First-principles data

MoO2(acac)2 adsorbed on Mo(110) precovered with 9.1 H per nm², 1.75 nm² cell, acac: acetylacetonate; r²SCAN+rVV10//rev-vdW-DF2 (remark: the same calculation in rev-vdW-DF2 missed its lab check on clean surfaces; an adsorbed state may be short-lived); change in adsorption energy from the clean surface (positive if weaker) 0.43 eV
NH₂NH on Rh(111) in the presence of preadsorbed acac (1.9 ligands/nm²), 1.57 nm² cell, acac: acetylacetonate; r²SCAN+rVV10//rev-vdW-DF2 (remark: the same calculation in rev-vdW-DF2 missed its lab check on clean surfaces; the slab's lower magnetic state isn't used; the clean surface's cell may differ in width); change in adsorption energy from the clean surface (positive if weaker) -0.04 eV
NH₃ on Ru(0001) at an initial Cp coverage of 1.9 nm⁻², slab cell with a surface area of 1.59 nm²; r²SCAN+rVV10//rev-vdW-DF2 (remark: the same calculation in rev-vdW-DF2 missed its lab check on clean surfaces; the clean surface's cell may differ in width); change in adsorption energy from the clean surface (positive if weaker) 0.37 eV